Compound, Case, Method, Remark, s contribution to the local spin moment in the PAW sphere [electrons], p spin population ρp inside the atom's PAW sphere [electrons]
amorphous gallium-zinc oxide (5:1 Ga:Zn), "O atom (neighbours Ga at 1.90 Å (which has 3 O), Ga at 1.91 Å (4 O), Ga at 1.92 Å (4 O); 3.18 Å from the defect) at an O vacancy holding one H (charge 0; as H on metal; the missing O was bonded to 3 Ga; nearest metals Ga at 1.7 Å, Ga at 1.8 Å, Ga at 2.4 Å, Ga at 3.4 Å and Ga at 3.7 Å)", LAK on r2SCAN geometries, a learned potential made the glass; this form is never the stable one in HSE06, 0.006, 0.053